Simulation summary

crystal, symmetry, case, theory, remark, result
cubic MgRhSb, F-43m, "(110) surface plane, slab thickness = 10.9 Å", HISS, -, work function φ 4.26 eV
α-V2O5, Pmmn, "Li substituting for V, 1 in 8", N12, -, total spin moment m_s of the cell 2 μ_B; maximum local spin moment 0.909 μ_B
orthorhombic Ga₂AlN₂P, Imm2, "(100) surface plane, slab thickness = 5.1 Å", PET-MAD-S 1.6 (machine-learned potential), -, surface energy γ 1.23 J/m^2
orthorhombic Pb₂HgF₆, Immm, "(100) surface plane, slab thickness = 8.2 Å", DFT-PBEsol, -, E_vac − E_VBM 6.50 eV
Zn2Pt16Si9, P1, far pair, DFT-HSE06, doubtful: it includes the strain energy of another functional's geometry, binding energy E_b of the defect pair (negative for attraction) 0.655 eV
orthorhombic Zr₂NiSi₃, Fmmm, "V(Si)× (site 2 of 2), relative to the pure elements, supercell of 24 atoms", DFT (LDA), doubtful: it includes the strain energy of another functional's geometry, ΔE_f 2.36 eV
monoclinic Pt₅In, C2/m, "(010) surface plane, slab thickness = 8.5 Å", PET-MAD-S 1.6 (machine-learned potential), -, surface energy γ 2.00 J/m^2
tetragonal Fe₃Co₃Pt₂Ni₂, P4mm, -, DFT-PBEsol, -, B_0 234 GPa
orthorhombic In₃Ga₃As₂Sb₄, Pmm2, "Ge(Ga) (site 1 of 3), 1 out of 6", DFT-r2SCAN, -, "unit-cell edge length a 4.398 angstrom; b-axis lattice constant 4.412 angstrom; c-axis lattice parameter 18.61 angstrom; ⟨d_NN⟩ (dopant site, 4-fold coordination) 2.709 angstrom; change in average atomic volume 0.967 %"
tetragonal GaAl₂P₂As, I-4m2, -, DFT (LDA), -, E_form -0.48 eV atom⁻¹
rhombohedral Ti₃PtSe₆, R-3, "V(Ti)× (site 2 of 2), 30-atom simulation cell", DFT-PBEsol, -, density of states within about 0.4 eV of the Fermi energy 0.514 states/eV per atom
tetragonal LaPt₂Zn₂, I4/mmm, -, DFT-r2SCAN, -, volume per atom 19.4 Å³ per atom
Ga6PAs4Sb, Cm, "neutral As-on-Ga antisite (site 6 of 6), 36-atom cell", DFT-r2SCAN, -, average outward displacement of the defect's nearest neighbors 0.137 angstrom; maximum host-atom displacement Δr_max 0.185 angstrom
tetragonal U₂Co₂Sn, P4/mbm, "(100) surface plane, slab thickness = 7.2 Å", DFT-PBEsol, -, work function φ 3.19 eV
BaAuIn2Ge, I4mm, "neutral In-on-Au antisite, 25-atom cell", DFT-HSE06, -, density of states within about 0.4 eV of the Fermi energy 0.261 states/eV per atom
tetragonal TiNbCN, P4mm, "V(Ti)× (next to 5 C and 1 N), relative to the pure elements, supercell of 32 atoms", rVV10, doubtful: it includes the strain energy of another functional's geometry, ΔE_f 4.24 eV
Hg2NCl, P63/mmc, -, PET-OMat-S (machine-learned potential), -, E_form 0.07 eV atom⁻¹
IrPTe, Pmn21, -, TPSS, -, conduction-band effective mass 0.48 m_e
MoSi2-type Au2Al, I4/mmm, "Cd substituting for Al, 1 in 16", DFT (LDA), doubtful: it includes the strain energy of another functional's geometry, ΔE_sub 1.03 eV
RhNi4, I4/mmm, "(110) surface, 7.2 Å film", HSE12s, -, computed E_g 0.00 eV
monoclinic TaNb₂WS₂O₆, Cm, -, PET-MAD-S 1.6 (machine-learned potential), doubtful: it includes the strain energy of another functional's geometry, mixing enthalpy with respect to Imm2 TaNb₂WS₈ and Imm2 TaNb₂WO₈ 0.136 meV per atom
rhombohedral Sn₃Se₄, R-3m, -, rVV10, -, density of states within about 0.4 eV of the Fermi energy 0.516 states/eV per atom
tetragonal Sr₄Cu₄Sc₃AlN₄, I4mm, -, SOGGA11, doubtful: it includes the strain energy of another functional's geometry, mixing enthalpy with respect to P4/nmm SrCuAlN and P4/nmm SrCuScN 5.631 meV per atom
triclinic InAlSe₂, P-1, "(010) surface plane, slab thickness = 5.0 Å", DFT-PBEsol, -, EA 3.69 eV
Ti2VC, P63/mmc, "neutral C vacancy, 32-atom cell", DFT-r2SCAN, "doubtful: the cells may differ in a second way, such as a distortion that only some of them made, so their differences needn't come from the stated change", maximum host-atom displacement Δr_max 0.136 angstrom
orthorhombic Ge₃C₂, Imm2, -, DFT (LDA), doubtful: it includes the strain energy of another functional's geometry, E_form 0.54 eV atom⁻¹
tetragonal SnTe₃, P4/nmm, "(100) surface plane, slab thickness = 8.8 Å", DFT-HSE06, doubtful: it includes the strain energy of another functional's geometry, surface energy γ 0.16 J/m^2
body-centered cubic V, -, "Zn(V), 1 out of 32", DFT-PBEsol, -, density of states within about 0.4 eV of the Fermi energy 1.485 states/eV per atom
tetragonal HfPdCu, P4/mmm, -, vdW-DF-C09, -, density of states within about 0.2 eV of the Fermi energy 0.474 states/eV per atom
hexagonal Sc₃RhAl₃Si₂, P-62m, "(10-10) surface plane, slab thickness = 11.4 Å", r2SCAN+rVV10, -, work function φ 3.49 eV
monoclinic Sc₂Au₂Zn₃, C2/m, "(100) surface plane, slab thickness = 8.8 Å", DFT-r2SCAN, -, work function φ 3.72 eV
Zr5Rh4Cu, P4/mmm, "(110) surface, 9.3 Å film", DFT-r2SCAN, -, average nearest-neighbour interatomic distance 2.715 angstrom; z_max − z_min of the slab's atomic positions 7.151 angstrom; shortest interatomic distance 2.643 angstrom